Computed values

formula	system	functional	remark	BE(Zr 3d5/2) relative to E_vac of the surface prior to adsorption (single-line experimental calibration) [eV]
bare monoclinic ZrO2(-111)	surface Zr atom (bonded to 6 O, and to N of the adsorbate; 1.0 Å below the adsorbate-free surface's top heavy atom; one of 3 alike) beside the adsorbed product of the step Hf(NEtMe)4 → Hf(NEtMe)3* + NEtMe*, coverage 0.75 per nm²	r2SCAN ΔSCF on r2SCAN+rVV10 geometries	its lab check passed, but had no case like this; its calibration, in a metal, may not carry over; the product may have lower forms; less sure for a transition metal in a compound	186.65
α-cristobalite SiO2(101) with 4.9 single silanols per nm²	Zr atom (in C12H34N4Zr; bonded to 4 N, and to O of the surface) of reacted Zr(NEtMe)4 (turned into C12H34N4Zr (with H2 from the slab, on O)), coverage 0.61 per nm²	PBEsol ΔSCF on r2SCAN+rVV10 geometries	its lab check passed, but had no case like this; its calibration, in a metal, may not carry over; other products may be lower; less sure for a transition metal in a compound	186.55